Simulation summary

crystal & space group & case & theory & remark & result \\
\hline
BaCd$_2$Sb & P4mm, #99 & - & PBEsol & - & mean ρ$_0$ × λ over crystal directions 24.53 10⁻¹⁶ Ω m²; ρλ perpendicular to the c-axis 26.28 10⁻¹⁶ Ω m²; ρ$_0$ × λ (∥ c) 21.65 10⁻¹⁶ Ω m²; Poisson's ratio from the Hill-averaged bulk and shear moduli 0.410; aggregate compressional wave velocity V$_P$ 2.565 km s⁻¹; polycrystalline shear wave velocity 1.003 km s⁻¹ \\
YHfIr$_2$ & P4/mmm, #123 & - & PBEsol & - & mean ρ$_0$ × λ over crystal directions 12.03 10⁻¹⁶ Ω m²; ρλ perpendicular to the c-axis 16.07 10⁻¹⁶ Ω m²; ρ$_0$ × λ (∥ c) 8.001 10⁻¹⁶ Ω m²; Poisson's ratio from the Hill-averaged bulk and shear moduli 0.350; aggregate compressional wave velocity V$_P$ 4.074 km s⁻¹; polycrystalline shear wave velocity 1.957 km s⁻¹ \\
ZrTaNb & P3m1, #156 & - & PBEsol & - & mean ρ$_0$ × λ over crystal directions 7.848 10⁻¹⁶ Ω m²; ρλ perpendicular to the c-axis 8.993 10⁻¹⁶ Ω m²; ρ$_0$ × λ (∥ c) 6.255 10⁻¹⁶ Ω m²; Poisson's ratio from the Hill-averaged bulk and shear moduli 0.388; aggregate compressional wave velocity V$_P$ 4.326 km s⁻¹; polycrystalline shear wave velocity 1.854 km s⁻¹ \\
IrCu$_2$ & P$\bar{3}$m1, #164 & - & PBEsol & - & mean ρ$_0$ × λ over crystal directions 7.937 10⁻¹⁶ Ω m²; ρλ perpendicular to the c-axis 7.497 10⁻¹⁶ Ω m²; ρ$_0$ × λ (∥ c) 8.990 10⁻¹⁶ Ω m²; Poisson's ratio from the Hill-averaged bulk and shear moduli 0.316; aggregate compressional wave velocity V$_P$ 5.070 km s⁻¹; polycrystalline shear wave velocity 2.627 km s⁻¹ \\
Sc$_2$SbTe & P$\bar{6}$m2, #187 & - & PBEsol & - & mean ρ$_0$ × λ over crystal directions 20.93 10⁻¹⁶ Ω m²; ρλ perpendicular to the c-axis 24.34 10⁻¹⁶ Ω m²; ρ$_0$ × λ (∥ c) 16.35 10⁻¹⁶ Ω m²; Poisson's ratio from the Hill-averaged bulk and shear moduli 0.254; aggregate compressional wave velocity V$_P$ 4.711 km s⁻¹; polycrystalline shear wave velocity 2.705 km s⁻¹ \\
MgY$_2$Ag & P4/mmm, #123 & - & PBEsol & - & mean ρ$_0$ × λ over crystal directions 18.15 10⁻¹⁶ Ω m²; ρλ perpendicular to the c-axis 16.70 10⁻¹⁶ Ω m²; ρ$_0$ × λ (∥ c) 21.98 10⁻¹⁶ Ω m²; Poisson's ratio from the Hill-averaged bulk and shear moduli 0.280; aggregate compressional wave velocity V$_P$ 4.193 km s⁻¹; polycrystalline shear wave velocity 2.317 km s⁻¹ \\
Mg$_2$PtAg & P4/mmm, #123 & - & PBEsol & - & mean ρ$_0$ × λ over crystal directions 10.16 10⁻¹⁶ Ω m²; ρλ perpendicular to the c-axis 10.70 10⁻¹⁶ Ω m²; ρ$_0$ × λ (∥ c) 9.222 10⁻¹⁶ Ω m²; Poisson's ratio from the Hill-averaged bulk and shear moduli 0.352; aggregate compressional wave velocity V$_P$ 3.871 km s⁻¹; polycrystalline shear wave velocity 1.848 km s⁻¹ \\
NbSiAs & P4/nmm, #129 & -3% biaxial strain in the (110) plane & r2SCAN & doubtful & mean ρ$_0$ × λ over crystal directions 42.23 10⁻¹⁶ Ω m² \\
CuNiGaAl & P4mm, #99 & - & PBEsol & - & mean ρ$_0$ × λ over crystal directions 10.34 10⁻¹⁶ Ω m²; ρλ perpendicular to the c-axis 9.528 10⁻¹⁶ Ω m²; ρ$_0$ × λ (∥ c) 12.48 10⁻¹⁶ Ω m²; Poisson's ratio from the Hill-averaged bulk and shear moduli 0.347; aggregate compressional wave velocity V$_P$ 5.428 km s⁻¹; polycrystalline shear wave velocity 2.628 km s⁻¹ \\
CdScS$_2$ & R$\bar{3}$m, #166 & - & PBEsol & - & mean ρ$_0$ × λ over crystal directions 16.04 10⁻¹⁶ Ω m²; ρλ perpendicular to the c-axis 24.92 10⁻¹⁶ Ω m²; ρ$_0$ × λ (∥ c) 9.366 10⁻¹⁶ Ω m²; Poisson's ratio from the Hill-averaged bulk and shear moduli 0.276; aggregate compressional wave velocity V$_P$ 4.609 km s⁻¹; polycrystalline shear wave velocity 2.562 km s⁻¹ \\
NbCuZn & P$\bar{6}$m2, #187 & - & PBEsol & - & mean ρ$_0$ × λ over crystal directions 10.23 10⁻¹⁶ Ω m²; ρλ perpendicular to the c-axis 19.16 10⁻¹⁶ Ω m²; ρ$_0$ × λ (∥ c) 5.292 10⁻¹⁶ Ω m²; Poisson's ratio from the Hill-averaged bulk and shear moduli 0.307; aggregate compressional wave velocity V$_P$ 5.451 km s⁻¹; polycrystalline shear wave velocity 2.878 km s⁻¹ \\
ordered Hf$_{0.5}$Ti$_{0.5}$Al$_2$ & F$\bar{4}$3m, #216 & - & PBEsol & - & mean ρ$_0$ × λ over crystal directions 56.30 10⁻¹⁶ Ω m²; Poisson's ratio from the Hill-averaged bulk and shear moduli 0.181; aggregate compressional wave velocity V$_P$ 6.665 km s⁻¹; polycrystalline shear wave velocity 4.159 km s⁻¹; Debye temperature from elastic constants 537.6 K \\
WRuAl & I4mm & - & PBEsol & - & mean ρ$_0$ × λ over crystal directions 11.97 10⁻¹⁶ Ω m²; ρλ perpendicular to the c-axis 12.74 10⁻¹⁶ Ω m²; ρ$_0$ × λ (∥ c) 10.68 10⁻¹⁶ Ω m²; Poisson's ratio from the Hill-averaged bulk and shear moduli 0.273; aggregate compressional wave velocity V$_P$ 5.846 km s⁻¹; polycrystalline shear wave velocity 3.265 km s⁻¹ \\
LaPtP & P$\bar{6}$m2, #187 & - & PBEsol & - & mean ρ$_0$ × λ over crystal directions 27.99 10⁻¹⁶ Ω m²; ρλ perpendicular to the c-axis 28.82 10⁻¹⁶ Ω m²; ρ$_0$ × λ (∥ c) 26.46 10⁻¹⁶ Ω m²; Poisson's ratio from the Hill-averaged bulk and shear moduli 0.329; aggregate compressional wave velocity V$_P$ 4.399 km s⁻¹; polycrystalline shear wave velocity 2.222 km s⁻¹ \\
ordered ScSe$_{0.5}$Te$_{0.5}$ & R$\bar{3}$m, #166 & - & PBEsol & - & mean ρ$_0$ × λ over crystal directions 21.17 10⁻¹⁶ Ω m²; ρλ perpendicular to the c-axis 16.27 10⁻¹⁶ Ω m²; Poisson's ratio from the Hill-averaged bulk and shear moduli 0.296; aggregate compressional wave velocity V$_P$ 4.796 km s⁻¹; polycrystalline shear wave velocity 2.580 km s⁻¹; Debye temperature from elastic constants 306.1 K \\
Zr2SbS & R3m & - & PBEsol & - & mean ρ$_0$ × λ over crystal directions 12.55 10⁻¹⁶ Ω m²; ρλ perpendicular to the c-axis 12.18 10⁻¹⁶ Ω m²; ρ$_0$ × λ (∥ c) 13.37 10⁻¹⁶ Ω m²; Poisson's ratio from the Hill-averaged bulk and shear moduli 0.277; aggregate compressional wave velocity V$_P$ 5.532 km s⁻¹; polycrystalline shear wave velocity 3.071 km s⁻¹ \\
SrPtAuIn & R3m, #160 & - & PBEsol & - & mean ρ$_0$ × λ over crystal directions 13.42 10⁻¹⁶ Ω m²; ρλ perpendicular to the c-axis 10.60 10⁻¹⁶ Ω m²; ρ$_0$ × λ (∥ c) 28.69 10⁻¹⁶ Ω m²; Poisson's ratio from the Hill-averaged bulk and shear moduli 0.308; aggregate compressional wave velocity V$_P$ 3.066 km s⁻¹; polycrystalline shear wave velocity 1.614 km s⁻¹ \\